Simulation summary

Crystal; Symmetry; Method; Cell volume per atom [Å³ per atom]
V12AlSn3; Fm-3; HSE06; 14.5